DFT results

Crystal & Method & Remark & Result & measured \\
\hline
film of ScPd₃ (100) on Si (100) & r²SCAN+rVV10 with HSE06 band edges & this method failed a lab check: a barrier's change between two metals on one substrate & electron barrier 0.765 eV; hole barrier 0.351 eV & - \\
Pt (111)/In₂O₃ (0001) (corundum structure) interface & r²SCAN+rVV10 with HSE06 band edges & - & electron barrier 0.712 eV & - \\
Fm-3m ScSe(100) on Fm-3m K2Se(111) & r²SCAN+rVV10 with HSE06 band edges & this method failed a lab check: a barrier's change between two metals on one substrate & electron barrier 0.352 eV; hole barrier 2.61 eV & - \\
film of tetragonal YSi₂ (001) on SrO (100), fit 2 & r²SCAN+rVV10 with HSE06 band edges & this method failed a lab check: a barrier's change between two metals on one substrate & electron barrier 1.55 eV; hole barrier 3.22 eV & - \\
Os–BeTe (001) interface & r²SCAN with HSE06 band edges & this method failed a lab check: a barrier's change between two contacts on one III–V crystal; this method failed a lab check: a barrier's change between two nitrides or other such compounds on Si or Ge & electron barrier 2.20 eV; hole barrier 0.203 eV & - \\
monolayer MoSSe (S side down) on TiN(100) & r²SCAN+rVV10 with HSE06 band edges & this method failed a lab check: a barrier's change between two contacts, against spectra & electron barrier 0.135 eV; hole barrier 1.81 eV & - \\
Cu–Si (001) interface & r²SCAN with HSE06 band edges & - & electron barrier 0.502 eV; hole barrier 0.617 eV & Cu on Si: Schottky barrier for electrons = 0.58 eV (298 K, n-type, zero bias), Schottky barrier for holes = 0.46 eV (p-type, etched surface) \\
film of FeNi₃ (110) on BeS (110) & r²SCAN+rVV10 with HSE06 band edges & this method failed a lab check: a barrier's change between two metals on one substrate & electron barrier 1.68 eV; hole barrier 2.40 eV & - \\
film of Ag (111) on Rb₂S (111) & r²SCAN+rVV10 with HSE06 band edges & this method failed a lab check: a barrier's change between two metals on one substrate & electron barrier 2.19 eV; hole barrier 0.767 eV & - \\
AuGa₂–In₂AsP (110) interface & r²SCAN with HSE06 band edges & this method failed a lab check: a barrier's change between two contacts on one III–V crystal; this method failed a lab check: a barrier's change between two nitrides or other such compounds on Si or Ge & electron barrier 0.00813 eV; hole barrier 0.743 eV & - \\
monolayer WSSe (Se side down) on Ca2N & r²SCAN+rVV10 with HSE06 band edges & this method failed a lab check: a barrier's change between two contacts, against spectra & electron barrier 0.415 eV; hole barrier 1.51 eV & - \\
film of hexagonal La (0001) on CaF₂ (111), fit 2 & r²SCAN+rVV10 with HSE06 band edges & this method failed a lab check: a barrier's change between two metals on one substrate & electron barrier 1.92 eV; hole barrier 7.58 eV & - \\
Re (0001)/Ga₂O₃ (010) (β-gallia structure) interface & r²SCAN+rVV10 with HSE06 band edges & - & electron barrier 1.12 eV & - \\
film of Co₂Si (101) on AlSb (111)A, fit 3 & r²SCAN+rVV10 with HSE06 band edges & this method failed a lab check: a barrier's change between two metals on one substrate & electron barrier 1.07 eV; hole barrier 0.480 eV & - \\
film of CoSn₂ (101) on Ba₂ZrO₄ (001) & r²SCAN+rVV10 with HSE06 band edges & this method failed a lab check: a barrier's change between two metals on one substrate & electron barrier 1.66 eV; hole barrier 2.95 eV & - \\
Fm-3m Cu(111) on F-43m ZnS(111)B, fit 4 & r²SCAN+rVV10 with HSE06 band edges & this method failed a lab check: a barrier's change between two metals on one substrate & electron barrier 1.63 eV; hole barrier 1.78 eV & Cu on ZnS: Schottky barrier for electrons = 1.75 eV (300 K, n-type) \\